Calculated properties

According to r2SCAN+rVV10, Pnma HfSi(001) on P63mc CdSe(11-20) (remark: this method failed a lab check: work of separation) has a work of separation per unit area of 1.14 J/m².

According to r2SCAN+rVV10, antimony selenide (100) with a rhodium(111) overlayer (remark: this method failed a lab check: work of separation) has a work of separation per unit area of 2.14 J/m².